Q: What does PET-OMAD-S (machine-learned potential) give for ordered Sn$_{0.4}$Si$_{0.6}$ (Imm2) (at 1.5 GPa)?
A: The volume per atom is 24.7 Å^3/atom.